Computed values

compound	symmetry	functional	remark	net magnetic moment μ [μB/atom]
NaTlSe2	R-3m	DFT (r2SCAN)	-	0.0
disodium metasilicate	Cmc21	hybrid DFT (HSE06)	-	0.0
KZnSb	P63/mmc	r2SCAN+rVV10	-	0.0
RbCu2TaTe4	Ama2	r2SCAN+rVV10	-	0.0
hieratite (potassium silicofluoride)	-	DFT (r2SCAN)	-	0.0
KSc2F7	Cmmm	DFT (r2SCAN)	-	0.0
CeNiAl2	Cmcm	DFT (r2SCAN)	the magnetic order is undecided	0.0